SevenNet-l3i5 (machine-learned potential) predicts that Ru5Ni3 (P3m1) has a lowest optical phonon at the zone centre (negative if imaginary) of 41.73 cm⁻¹.